Computed values

According to AFQMC, Ni2In-type calcium fluoride (P6₃/mmc) has a cohesive energy of 5.202 eV/atom. As measured, CaF2 (Fm-3m) has a cohesive energy of 5.35 eV per atom.
According to DFT (PBEsol), PbTi2SnO6 (Amm2) (+3.6% biaxial strain in the (001) plane, other dimensions held) has a static dielectric constant of 45.3.
At the r2SCAN meta-GGA level, MgInGa4S8 (F-43m) shows a volume of 20.1 Å³ per atom.
According to PET-OMat-S (machine-learned potential), Sc₅Co₄Pd (P4/mmm) has a bulk modulus of 111 GPa.
According to r2SCAN meta-GGA, Cd3SnTe4 (I-42m) has a volume of 37.9 Å³ per atom.
According to r2SCAN meta-GGA, InGaAl₄P₂As₄ (Cm) (+3% (100) biaxial strain, out-of-plane dimension fixed) has an energy relative to the unstrained cell of 22.80 meV/atom and a mean in-plane stress, positive in tension of 4.984 GPa.
According to HSE06 hybrid DFT, Sm₂ZnAl (Cmmm) has a magnetic moment of 2.86 μB per atom.
According to DFT-LDA, Ti2CuSn (P4/mmm) has a formation energy of -0.30 eV per atom.
At the DFT (PBEsol) level, ZnHfN2 (R-3m) shows a static dielectric constant of 68.5.
At the r2SCAN meta-GGA level, MgCu₂GeTe₄ (I4̄2m) (under 8 GPa pressure) (remark: without LO-TO splitting) shows a highest zone-center phonon of 312 cm⁻¹.
According to MACE-MPA-0 (machine-learned potential), Sn₃Ge₈Pb (P3m1) (-2.25% (112̄0) biaxial strain, out-of-plane dimension fixed) (remark: without LO-TO splitting) has a highest zone-center phonon of 249 cm⁻¹.
At the r2SCAN meta-GGA level, Ti₂Pd₂InGa (P6̄m2) shows a phonon-limited resistivity at 300 K of 45.2 μΩ cm.